free-standing (100) slab of antipolar orthorhombic (Pbca) HfO2 with 7 cation layers, 10.0 x 5.2 x 5.0 Å reference cell for hkl, uncovered surfaces | r²SCAN+rVV10 (remark: not checked against measurements) | mean cation Bader charge in cation layer 1 (counted from the face with the higher vacuum level): 2.57 e | mean cation Bader charge in cation layer 2 (counted from the face with the higher vacuum level): 2.65 e | mean cation Bader charge in cation layer 3 (counted from the face with the higher vacuum level): 2.66 e | mean cation Bader charge in cation layer 4 (counted from the face with the higher vacuum level): 2.66 e | mean cation Bader charge in cation layer 5 (counted from the face with the higher vacuum level): 2.66 e | mean cation Bader charge in cation layer 6 (counted from the face with the higher vacuum level): 2.64 e
vacuum-separated Hf0.5Zr0.5O2 (100) slab containing 6 cation layers and constructed from the monoclinic structure (space group P21/c), Hf and Zr occupying alternate planes, 1×2 surface unit cell, adsorbate-free | r²SCAN+rVV10 (remark: not checked against measurements) | mean cation Bader charge in cation layer 1 (counted from the surface, mean of both faces): 2.57 e | mean cation Bader charge in cation layer 2 (counted from the surface, mean of both faces): 2.65 e | mean cation Bader charge in cation layer 3 (counted from the surface, mean of both faces): 2.66 e
Pca2_1 ZrO2 (101) slab in vacuum (8 cation layers), P ∥ c, 3 HCl(ads) per face, 37 Å² cell | r²SCAN+rVV10 (remark: not checked against measurements; it may have no barrier to the lower form; only metastable) | mean cation Bader charge in cation layer 1 (counted from the polarization's positive face): 2.60 e | mean cation Bader charge in cation layer 2 (counted from the polarization's positive face): 2.65 e | mean cation Bader charge in cation layer 3 (counted from the polarization's positive face): 2.67 e | mean cation Bader charge in cation layer 4 (counted from the polarization's positive face): 2.68 e | mean cation Bader charge in cation layer 5 (counted from the polarization's positive face): 2.69 e | mean cation Bader charge in cation layer 6 (counted from the polarization's positive face): 2.68 e